- cubic calcium metasilicate perovskite, under uniaxial strain of +2% in the [001] direction, other dimensions fixed: PBEsol (remark: without LO-TO splitting) top optical phonon 726 cm-1
- KGaGeS4 [I-4]: r²SCAN+D3(BJ) volume 25.2 Å³/atom
- Ga3Al3B2Sb8 [R3m]: PBEsol energy of formation 0.13 eV/atom
- TiNbVW [F-43m], biaxial ε_∥ = -0.75%, (001) plane: vdW-DF3-opt2 lowest optical phonon at the zone centre (negative if imaginary) 161.7 cm⁻¹
- Mo2ZrCN2 [P3m1]: r2SCAN volume 10.9 Å³/atom
- PtAl4 [I4/mmm]: PET-OMAD-S (machine-learned potential) bulk modulus 101 GPa
- CaTiN2 [R-3m]: PBEsol elastic constant C33 416.1 GPa, elastic constant C44 140.8 GPa, Poisson's ratio (Hill average) 0.201, longitudinal speed of sound in a polycrystal 9.481 km/s, transverse speed of sound in a polycrystal 5.798 km/s, elastic Debye temperature 848.9 K
- titanium orthosilicate [I-4]: r2SCAN volume 20.5 Å³/atom